Within r2SCAN+rVV10, MgNb2RuSe6 (space group P-1) is found to have a magnetic moment of 0.00 μB/atom.